Simulation summary

Ba8HRh2 [C2/m, No. 12] / r2SCAN+rVV10 / net moment: 0.0 μB per atom